DFT results

Calculations on Mn4RuSiB2 [I4/mcm] with DFT-r2SCAN yield a shear elastic modulus of 123 GPa and an E-modulus of 294 GPa. Calculations on ordered Na0.2Li0.8H [R-3m] with DFT-r2SCAN yield a shear elastic modulus of 35 GPa and an E-modulus of 78 GPa.